First-principles data

We ran r2SCAN + T-matrix and Boltzmann transport on Zr on B's site in BN (space group F-43m) (neutral, 1 unpaired electron, 1e20 defects/cm³, 300 K, relaxation-time approximation) (remark: this method missed its lab check; leaves out scattering by the defect's spin or reorientation; the force constants are rough) and found that its phonon frequency (below which 50% of the heat is carried) is 12 THz and its phonon mean free path (below which 50% of the heat is carried) is 74 nm. When a single Al adatom at an A-type step on Al(111) with 50% Ag in the edge row, at every other site is calculated with r2SCAN+rVV10 (remark: this method missed its lab check on barriers; the adatom is metastable, as it's lower once it enters or rearranges the surface; the added element's arrangement is assumed), the hopping barrier on the upper terrace is 0.031 eV, the hopping barrier along the step's foot is 0.444 eV, the barrier for descending the step by a hop, from its upper edge is 0.339 eV, the Ehrlich-Schwoebel barrier by a hop (descent saddle less terrace saddle) is 0.304 eV, the barrier for descending the step by exchange, from its upper edge is 0.015 eV and the Ehrlich-Schwoebel barrier by exchange (descent saddle less terrace saddle) is -0.019 eV. When the reaction AlH(EtCp)* → AlH* + (EtCp)* on Al-terminated NiAl(100) is calculated with harmonic transition-state theory on rev-vdW-DF2 (remark: this method missed its lab check on barriers; an adsorbate's ring lies on the surface, and has nearly left its metal; the barrier may be far too high, as the path may not begin at the reactant's lowest pose; no saddle, as the path falls straight to the products), the log10 of the forward rate constant in s⁻¹ (200 °C) is 7.4, the log10 of the forward rate constant in s⁻¹ (300 °C) is 8.5 and the log10 of the forward rate constant in s⁻¹ (400 °C) is 9.3. We ran r2SCAN+rVV10 + harmonic transition-state theory on rescaled r2SCAN geometries and vibrations on diffusion of interstitial chlorine in cubic W (space group Pm-3n, no. 223) (Cl2 pressure of 1 bar, dilute limit assumed, compound phases excluded) (remark: not checked against measurements) and found that its log10 of the permeability in atoms/(m s) (100 °C) is -80.6, its log10 of the permeability in atoms/(m s) (400 °C) is -36.8 and its log10 of the permeability in atoms/(m s) (800 °C) is -16.4. When an O atom (bonded to 1 In and 3 Zn; 3.26 Å from the defect) at an O vacancy holding one H (charge +1; as H on metal; the missing O was bonded to 1 Ga and 2 Zn; nearest metals Ga at 1.8 Å, Zn at 2.1 Å, Zn at 2.8 Å, Zn at 3.2 Å and Zn at 3.3 Å) in amorphous indium gallium zinc oxide with an atomic ratio of In:Ga:Zn = 1:1:4 is calculated with r2SCAN (remark: not checked against measurements; a learned potential made the glass; without the cell's charged background, about 0.2 eV higher per unit of positive charge; with the core hole its sign may differ), the initial-state O 1s binding-energy shift (relative to its element's mean in the defect-free film) is -0.52 eV and the initial-state O 1s binding-energy shift (relative to the same atom without the defect) is 0.08 eV. We ran optB88-vdW//rev-vdW-DF2 on Rh(CH2CHCH2)(CO)* → Rh(CO)* + CH2CHCH2* on AlCl-precovered (4.9 nm⁻²) Al/Rh-terminated RhAl(110) (supercell area of 1.01 nm²) (remark: the same calculation in rev-vdW-DF2 missed its lab check on clean surfaces' barriers) and found that its reverse activation barrier from the separately adsorbed products is 0.82 eV and its energy of the transition state less that on the clean surface, both relative to the gas is -0.92 eV. When a surface S atom (bonded to Ge, and to Hf of the adsorbate; accepting an H bond from S; 0.1 Å below the adsorbate-free surface's top heavy atom) beside the adsorbed product of the step S-H* + HfCl4 → S-HfCl3* + HCl on dimerized Ge(100) (2×1) fully covered by SH/H pairs, one per dimer, with the SH groups in line along one side of the row (adsorption density 0.78 nm⁻²) is calculated with r2SCAN on r2SCAN+rVV10 geometries (remark: the product may have lower forms), the Bader charge of S (ground state) is -0.89 e and the Bader charge of S (with the core hole, counting its charge) is -0.56 e. When the gas-phase oxidative addition Rh(Me-amd)(CO) + H2S → RhH(Me-amd)(SH)(CO) (Me-amd: N,N'-dimethylacetamidinate) is calculated with transition-state theory with Eckart tunneling on ωB97M-V//ωB97X-D3(BJ) (remark: this method missed its lab check on rates; in ωB97M-V at 300 °C it's limited by collisions, so only an upper bound; overstated, as the saddle lies below the reactants; may be far slower at low pressure), the log10 of the rate constant in cm³ molecule⁻¹ s⁻¹ (100 °C, high-pressure limit) is -9.4, the log10 of the rate constant in cm³ molecule⁻¹ s⁻¹ (200 °C, high-pressure limit) is -9.3, the log10 of the rate constant in cm³ molecule⁻¹ s⁻¹ (300 °C, high-pressure limit) is -9.3 and the log10 of the rate constant in cm³ molecule⁻¹ s⁻¹ (400 °C, high-pressure limit) is -9.3. When hexagonal SiC (4H, P6₃mc) containing 7.6×10²⁰ Se atoms/cm³ in place of 1.56% of the Si atoms (neutral impurity under periodic boundary conditions, cubic-like (k) site surrounded by 4 C, site-symmetry group 3m, cell held at the undoped r2SCAN lattice, without spin-orbit coupling) is calculated with HSE06 on r2SCAN geometries (remark: not checked against measurements; another form is close in energy, and other methods may prefer it), the calculated mean energy of the impurity band in the gap (above the valence band edge) is 2.09 eV, the calculated bottom of the impurity band in the gap (above the valence band edge) is 1.75 eV, the calculated top of the impurity band in the gap (above the valence band edge) is 2.17 eV, the filling of the impurity band in the gap is 100 %, the share on Se of the impurity band in the gap is 21 % and the share on Se's neighbors of the impurity band in the gap is 45 %. When an added N atom (bonded to 4 Al at 1.80 to 1.99 Å; 5.3 Å into the amorphous Al2O3 from the interface) at an O vacancy with added N (charge -1; 5.3 Å into the amorphous Al2O3 from the interface) in a stack of amorphous Al2O3 on amorphous In3GaZn2O8 is calculated with r2SCAN ΔSCF on HSE06 geometries (remark: atoms' shifts narrowly missed their lab check; one small model of the interface), the core-level N 1s binding energy (on a scale that puts the mean O 1s line of the amorphous Al2O3 at 531 eV, calibrated to one measured line of each element) is 394.96 eV. We ran HSE06 at r2SCAN's lattice on the (Y_Hf + P_Si) complex in tetragonal HfSiO4 (space group I41/amd, no. 141) (charge -2, C1 symmetry, atom: the defect's P, with 3 O and 1 Si as neighbours) and found that its single-atom (Einstein) wavenumber (stiffest axis, with all other atoms held) is 751 cm-1. When a surface Hf atom (bonded to 6 O, and to Cl of the adsorbate; 1.1 Å below the adsorbate-free surface's top heavy atom) beside the adsorbed product of the step O-H* + Si2Cl6 → O-Si(SiCl3)Cl2* + HCl (SiCl3 = trichlorosilyl) on hydroxylated (001) surface of monoclinic HfO2 with 7.6 bridging OH groups per nm² (adsorption density 0.95 nm⁻²) is calculated with HSE06 ΔSCF on r2SCAN+rVV10 geometries (remark: its lab check passed, but had no case like this; its calibration, in a metal, may not carry over; the product may have lower forms; less sure for a transition metal in a compound), the core-level Hf 4f7/2 binding energy (from the vacuum level of the adsorbate-free surface, calibrated to one measured line) is 21.28 eV. We ran PBEsol on the band of the symmetric C-H stretch of CH3 bonded to Al (one mode per cell) at the reacting site after the step AlMe3 → AlMe2* + Me* on Ru(0001) with hcp-site O at one-quarter-monolayer coverage in a (2×2) arrangement (1.0 nm² surface cell) (remark: such values missed their lab check in r2SCAN+rVV10; the product may have lower forms) and found that its harmonic wavenumber is 2945 cm-1. We ran RPBE on diffusion of oxygen along the Σ3 (111)[1-10] symmetrical tilt grain boundary in body-centered cubic tantalum (remark: the same calculation in r2SCAN missed its lab check) and found that its activation energy including any defect formation (along [1-10]) is 1.69 eV, its activation energy including any defect formation (along [11-2]) is 1.69 eV, its activation energy in the easiest direction minus the bulk's is 0.80 eV and its activation energy in the easiest direction minus the bulk's, plus the segregation energy is 0.24 eV. When the 180° DW on (010) in o-Hf0.5Zr0.5O2 (Pca21) (with the tetragonal pattern reversed and the polar layers in register, which is locally Pbca, cations ordered in planes that alternate along c, at +1% biaxial strain across the polar axis) is calculated with HSE06 on r2SCAN+rVV10 geometries (remark: not checked against measurements), the wall energy is 12 mJ/m². When the reaction B-C + HBr → B-Br + H-C of one molecule with one B-C bond in SiBCN (amorphous, 8 at% H, model formula Si28B24N54C8H10) (via the lowest-energy TS located among the bonds studied) is calculated with PBE0-D3(BJ) on r2SCAN+rVV10 geometries (remark: barely checked against measurements; the glass is a bond-switching model; this glass's gap and easiest reactions may be those of defects; probably about 0.2 eV too low, to judge by coupled cluster on molecules; the molecule may have easier ways to react), the activation barrier (from the molecule's lowest state beside the bond) is 2.03 eV. When a 4-atom Rh cluster on bare monoclinic ZrO2(-111) (unreacted with the surface) is calculated with rev-vdW-DF2 (remark: the same calculation in r2SCAN+rVV10 missed its lab check), the energy of the heaped or upright form less the flat-lying form is -0.67 eV. When CH3CH(CH3)OH* → CH3C(CH3)OH* + H* on Rh(111) precovered with 9.9 F/nm² (supercell area of 1.01 nm²) is calculated with rev-vdW-DF2 (remark: this method missed its lab check on clean surfaces' barriers; the barrier may be too high, as the path starts above the reactants' lowest state; only an estimate, as no saddle converged), the activation barrier from the adsorbed reactant is 1.13 eV and the energy of the transition state less that on the clean surface, both relative to the gas is -0.44 eV. When a layer of atomically adsorbed H on the TiSi(210) face terminated by both Si and Ti (axes b < c < a, 10.3 H atoms/nm²) is calculated with RPBE on rescaled rev-vdW-DF2 geometries (remark: the same calculation in rev-vdW-DF2 missed its lab check on pure metals), the mean adsorption energy per H atom (H taken from gaseous ½ H2, negative if exothermic) is 0.03 eV. We ran PBEsol ΔSCF on r2SCAN geometries on an added Al atom (bonded to 3 O at 1.84 to 1.90 Å and 1 Mo at 2.75 Å; 1.0 Å outside the electrode's outer plane) at Al on Mo's site (1.0 Å outside the electrode's outer plane) in a stack of amorphous Al2O3 between Mo(110) electrodes with 6.2 more O per nm² (remark: atoms' shifts narrowly missed their lab check; one small model of the interface; the stack has a lower, rebuilt form; the oxide's binding energies are probably too high) and found that its core-level Al 2p binding energy (from the Fermi level, calibrated to one measured line) is 74.00 eV. We ran HSE06 ΔSCF on a Si atom (bonded to 4 O at 1.57 to 1.78 Å; 1.9 Å from the defect's centre; 5.1 Å into the amorphous SiO2 from the interface) at an O vacancy (charge +2; 5.7 Å into the amorphous SiO2 from the interface) in a stack of a-SiO2/a-InGaZnO4 stack (model 2) (remark: atoms' shifts narrowly missed their lab check; one small model of the interface; atoms move off their sites; the frozen core made Si's shifts 12% too large in test molecules) and found that its core-level Si 2p binding-energy shift (relative to the mean line inside the amorphous SiO2 without the defect) is 2.32 eV. We ran PBE0-D3(BJ)//ωB97X-D3(BJ) on the reactant-side complex (gas-phase protolysis, Ru(OH)F4 + H2O → Ru(OH)2F3 + HF) (spin multiplicity 4) (remark: not checked against measurements) and found that its enthalpy at 298 K relative to the separated reactants is -111.8 kJ/mol. When the reaction CH3NC(CH2)N* → CH2CN* + CH3N* on Al/Cu-terminated η2-CuAl(001) (axes b < c < a) is calculated with r2SCAN+rVV10//rev-vdW-DF2 (remark: the same calculation in rev-vdW-DF2 missed its lab check; the barrier may be too low, as DFT didn't follow the whole path), the activation barrier from the adsorbed reactant is 1.63 eV. When polar orthorhombic (Pca21) ZrO2 with Y on 6.25% of the cation sites and V on 6.25% of the cation sites (stress-free, one quasi-random Zr28Y2V2O64 cell, uniform polarization reversal with oxygen crossing the cation planes, through Pbcm) is calculated with PBEsol (remark: not checked against measurements), the switching barrier is 110.8 meV per formula unit, the energy of the reversed state relative to the start, with the dopants left in place is 6.3 meV per formula unit and the spontaneous polarization (half the charge switched along c) is 76.4 μC/cm².